First-principles data

When a Zn atom (bonded to 4 O; 3.95 Å from the defect) at interstitial H (charge +1; as a hydroxyl; nearest metals Zn at 2.6 Å, In at 2.6 Å, In at 2.8 Å, Zn at 2.8 Å and Ga at 3.0 Å) in amorphous mixed oxide of indium, gallium and zinc in the atomic proportions 1:1:2 is calculated with HSE06 on r2SCAN geometries (remark: such values missed their lab check; a learned potential made the glass), the zinc-67 quadrupolar coupling C_Q is -9.3 MHz. We ran LAK on r2SCAN geometries on a Zn atom (neighbours O at 1.95, 2.05 and 2.15 Å; H at 1.56 Å; nearest metal Ga at 3.05 Å; 1.56 Å from the defect) at an O vacancy holding two H (charge 0; as two H on metals; the missing O was bonded to 2 Ga and 2 Zn; nearest metals Ga at 1.9 Å, Zn at 2.3 Å, Zn at 2.7 Å, Zn at 3.0 Å and Ga at 3.0 Å) in amorphous Ga-Zn-O with Ga:Zn = 1:1 (remark: such values missed their lab check; a learned potential made the glass) and found that its zinc-67 quadrupolar coupling C_Q is 31.0 MHz and its asymmetry η<sub>Q</sub> of the quadrupole coupling tensor is 0.76. When a Zn atom (bonded to 4 O at 1.99 to 2.13 Å) in amorphous InGaZnO4 of low density (4.75 g/cm³) (defect-free, quenched sample 7) is calculated with DFT (r2SCAN) (remark: such values missed their lab check; a learned potential made the glass; the sign means little, as η is near 1), the zinc-67 quadrupolar coupling C_Q is -15.3 MHz and the asymmetry η<sub>Q</sub> of the quadrupole coupling tensor is 0.90. When a Zn atom (bonded to 4 O at 1.91 to 2.10 Å) in amorphous mixed oxide of indium, gallium and zinc in the atomic proportions 5:1:3 (quenched structure 2, no defects) is calculated with HSE06 on r2SCAN geometries (remark: such values missed their lab check; a learned potential made the glass; the sign means little, as η is near 1), the zinc-67 quadrupolar coupling C_Q is -20.5 MHz. We ran LAK on r2SCAN geometries on a Zn atom (neighbours O at 1.82 and 1.92 Å; H at 1.58 Å; nearest metal Zn at 2.78 Å; 1.58 Å from the defect) at interstitial H (charge -1; as H on metal; nearest metals Zn at 1.6 Å, Zn at 1.7 Å, Zn at 2.4 Å, Zn at 2.8 Å and Ga at 3.5 Å) in amorphous Ga-Zn-O with Ga:Zn = 2:1 (remark: such values missed their lab check; a learned potential made the glass; usually not the lowest form at this charge; includes a lasting rearrangement of the glass) and found that its zinc-67 quadrupolar coupling C_Q is 57.5 MHz and its asymmetry η<sub>Q</sub> of the quadrupole coupling tensor is 0.41. We ran DFT (r2SCAN) on a Zn atom (bonded to 6 O at 2.02 to 2.33 Å) in amorphous In-Ga-Zn oxide (In:Ga:Zn = 1:3:2) (defect-free, quenched sample 2) (remark: such values missed their lab check; a learned potential made the glass) and found that its zinc-67 quadrupolar coupling C_Q is 11.1 MHz and its asymmetry η<sub>Q</sub> of the quadrupole coupling tensor is 0.42. We ran HSE06 on r2SCAN geometries on a Zn atom (bonded to 4 O at 1.84 to 2.00 Å) in amorphous mixed oxide of indium, gallium and zinc in the atomic proportions 2:3:1 (quenched structure 2, no defects) (remark: such values missed their lab check; a learned potential made the glass) and found that its zinc-67 quadrupolar coupling C_Q is -25.0 MHz. When a Zn atom (bonded to 4 O at 1.89 to 2.07 Å) in amorphous In-Ga-Zn oxide (In:Ga:Zn = 1:3:6) (defect-free, quenched sample 2) is calculated with r2SCAN with semicore states (remark: such values missed their lab check; a learned potential made the glass), the zinc-67 quadrupolar coupling C_Q is 25.6 MHz. When a Zn atom (with a share of the trapped electrons; neighbours O at 1.97, 1.97 and 2.07 Å; nearest metal Zn at 2.52 Å; 2.16 Å from the defect) at interstitial H (charge -1; as a hydroxyl; nearest metals Zn at 2.2 Å, Zn at 2.4 Å, Zn at 2.4 Å, Zn at 2.4 Å and Zn at 2.4 Å) in amorphous In-Zn-O with In:Zn = 1:3 is calculated with LAK on r2SCAN geometries (remark: such values missed their lab check; a learned potential made the glass; it may ionize in a larger cell; metals trap two of the electrons, and in HSE06 such forms are almost never as stable as charge +1), the zinc-67 quadrupolar coupling C_Q is 28.0 MHz and the asymmetry η<sub>Q</sub> of the quadrupole coupling tensor is 0.16. We ran DFT (r2SCAN) on a Zn atom (bonded to 4 O; 2.89 Å from the defect) at interstitial H (charge +1; as a hydroxyl; nearest metals In at 2.5 Å, In at 2.7 Å, In at 2.7 Å, Zn at 2.8 Å and Zn at 2.9 Å) in amorphous In-Zn-O with In:Zn = 1:1 (remark: such values missed their lab check; a learned potential made the glass; includes a lasting rearrangement of the glass) and found that its zinc-67 quadrupolar coupling C_Q is -9.4 MHz and its asymmetry η<sub>Q</sub> of the quadrupole coupling tensor is 0.43. When a Zn atom (bonded to 4 O; 2.06 Å from the defect) at an O vacancy holding one H (charge +1; as H on metal; the missing O was bonded to 4 Zn; nearest metals Zn at 2.1 Å, Zn at 2.3 Å, Zn at 2.4 Å, Zn at 2.6 Å and Zn at 3.3 Å) in amorphous In-Ga-Zn oxide (In:Ga:Zn = 1:1:4) is calculated with HSE06 on r2SCAN geometries (remark: such values missed their lab check; a learned potential made the glass; includes a lasting rearrangement of the glass), the zinc-67 quadrupolar coupling C_Q is 21.8 MHz. We ran HSE06 on r2SCAN geometries on a Zn atom (with a share of the trapped electrons; neighbours O at 1.98, 2.00 and 2.13 Å; nearest metal Zn at 2.56 Å; 1.74 Å from the defect) at an O vacancy (charge 0; the missing O was bonded to 4 Zn; nearest metals Zn at 1.7 Å, Zn at 1.9 Å, Zn at 2.1 Å, Zn at 2.8 Å and Zn at 2.9 Å) in amorphous In-Zn-O with In:Zn = 1:5 (remark: such values missed their lab check; a learned potential made the glass; it may ionize in a larger cell) and found that its zinc-67 quadrupolar coupling C_Q is 11.0 MHz and its asymmetry η<sub>Q</sub> of the quadrupole coupling tensor is 0.12. We ran LAK on r2SCAN geometries on a Zn atom (bonded to 4 O; 2.47 Å from the defect) at interstitial H (charge -1; as a hydroxyl; nearest metals Zn at 2.5 Å, Zn at 2.5 Å, In at 2.6 Å, In at 2.9 Å and In at 3.0 Å) in amorphous mixed oxide of indium, gallium and zinc in the atomic proportions 4:2:3 (remark: such values missed their lab check; a learned potential made the glass; it may ionize in a larger cell; metals trap two of the electrons, and in HSE06 such forms are almost never as stable as charge +1) and found that its zinc-67 quadrupolar coupling C_Q is -15.4 MHz. When a Zn atom (bonded to 4 O at 1.88 to 2.05 Å) in amorphous mixed oxide of indium, gallium and zinc in the atomic proportions 5:1:6 (quenched structure 1, no defects) is calculated with HSE06 on r2SCAN geometries (remark: such values missed their lab check; a learned potential made the glass; the sign means little, as η is near 1), the zinc-67 quadrupolar coupling C_Q is -23.3 MHz. We ran LAK on r2SCAN geometries on a Zn atom (bonded to 4 O; 2.38 Å from the defect) at interstitial H (charge -1; as a hydroxyl; nearest metals Zn at 2.4 Å, Ga at 2.5 Å, Ga at 2.6 Å, In at 2.8 Å and Ga at 2.8 Å) in amorphous mixed oxide of indium, gallium and zinc in the atomic proportions 2:1:2 (remark: such values missed their lab check; a learned potential made the glass; the structure isn't a minimum in HSE06; it may ionize in a larger cell; metals trap two of the electrons, and in HSE06 such forms are almost never as stable as charge +1; includes a lasting rearrangement of the glass) and found that its zinc-67 quadrupolar coupling C_Q is 28.2 MHz. When a Zn atom (bonded to 4 O at 1.94 to 2.03 Å) in amorphous mixed oxide of indium, gallium and zinc in the atomic proportions 3:1:2 (quenched structure 1, no defects) is calculated with LAK on r2SCAN geometries (remark: such values missed their lab check; a learned potential made the glass), the zinc-67 quadrupolar coupling C_Q is 12.2 MHz.